Compound & Symmetry & Functional & Real part of the dielectric function at 633 nm & Optical dielectric constant (imaginary part, 633 nm) \\
\hline
Pt$_{12}$AgGa$_{3}$ & P4/mmm & DFT (r2SCAN) & -2.9 & 34 \\
YPd$_{6}$Zn$_{6}$ & Immm & DFT (r2SCAN) & -8.7 & 14 \\
Sc$_{4}$SiN$_{2}$S & P$\bar{6}$m2 & DFT (r2SCAN) & 1.4 & 9.0 \\
SrCa$_{2}$Rh & Cmcm & DFT (r2SCAN) & -4.7 & 13 \\
Mg14InGa & P4/mmm & DFT (r2SCAN) & -31 & 13 \\
LaMgRu & Cmce & DFT (r2SCAN) & 9.4 & 19 \\
Sc$_{2}$IrGa & Fm$\bar{3}$m & DFT (r2SCAN) & -1.2 & 8.1 \\
La3Ga11 & Immm & DFT (r2SCAN) & -8.3 & 29 \\
Zr3Ga4 & Cmcm & DFT (r2SCAN) & 4.8 & 20 \\
La$_{2}$Ni$_{3}$RuGe$_{4}$ & P$\bar{4}$m2 & DFT (r2SCAN) & 0.54 & 19 \\
Zr (zirconium) & Fm$\bar{3}$m & DFT (r2SCAN) & -5.5 & 18 \\
NbMoCr4 & F-43m & DFT (r2SCAN) & 7.1 & 45 \\
AgGa$_{8}$ & I4/mmm & DFT (r2SCAN) & -54 & 23 \\
Ca$_{3}$PtGa$_{3}$Sn$_{2}$ & P$\bar{6}$2m & DFT (r2SCAN) & -0.38 & 24 \\
NiZn$_{2}$In & Cmcm & DFT (r2SCAN) & -7.5 & 26 \\
AgAl5 & P-3m1 & DFT (r2SCAN) & -45 & 36 \\